| formula | symmetry | case | theory | result |
|---|---|---|---|---|
| Pt | - | - | WC | density of states N(E) averaged over approximately E_F ± 0.2 eV 1.847 states/eV per atom; average electron speed at the Fermi level 4.151 10⁵ m/s |
| MgNi3 | P63/mmc | (0001) surface, 6.2 Å film | DFT (PBEsol) | density of states N(E) averaged over approximately E_F ± 0.2 eV 1.329 states/eV per atom; spin polarization ratio near the Fermi energy -68.81 %; maximum site-projected spin moment 0.566 μ_B; MCA energy (positive for easy-axis anisotropy) -0.078 meV per atom; MCA energy per film area (positive: easy axis, negative: easy plane) -0.655 mJ/m²; μ_orb of the most magnetic element 0.038 μ_B |
| TaAsTe (100) surface | Immm | slab thickness = 7.1 Å | hybrid DFT (HSE06) | density of states N(E) averaged over approximately E_F ± 0.2 eV 0.500 states/eV per atom |
| Ti3Nb3Ge2Si | P-62m | - | DFT (LDA) | density of states N(E) averaged over approximately E_F ± 0.2 eV 0.809 states/eV per atom |